ScTiMn3Ge (space group P63mc) was studied in PBEsol, where its formation energy equals -0.36 eV atom⁻¹.

Within HSE06, Cd2NiO2(OH)2 (space group R-3m) is found to have a formation energy of -1.08 eV atom⁻¹.

Within r2SCAN+U, AgCrVO4 (space group P-1) is found to have a formation energy of -1.91 eV atom⁻¹.

Within r2SCAN, LaGaO3 (space group R-3) (no spin) is found to have a formation energy of -2.74 eV atom⁻¹.

Within r2SCAN, LaCu2InO5 (space group P1) is found to have a formation energy of -1.85 eV atom⁻¹.

In the lab, Zr3Si (P42/n) shows a formation enthalpy of -52 kcal/mol (single crystal, 298.15 K). Zr3Si (space group I-4) was studied in revTPSS, where its formation energy equals -0.62 eV atom⁻¹.

Within r2SCAN+rVV10, 1T-TiSe2 is found to have a formation energy of -1.30 eV atom⁻¹.

Within r2SCAN+rVV10, RuIr2O7 (space group P4_2/mnm) is found to have a formation energy of -0.93 eV atom⁻¹.

Within r2SCAN+rVV10, GaHfSbO6 (space group P321) is found to have a formation energy of -2.52 eV atom⁻¹.

Bi2CoSnO6 (space group R-3m) was studied in r2SCAN+U+rVV10, where its formation energy equals -1.39 eV atom⁻¹.

Within r2SCAN, Os2TaAl (space group P-3m1) is found to have a formation energy of -0.61 eV atom⁻¹.

Within r2SCAN+U, Li22Co11O20F4 (space group C2) is found to have a formation energy of -1.83 eV atom⁻¹.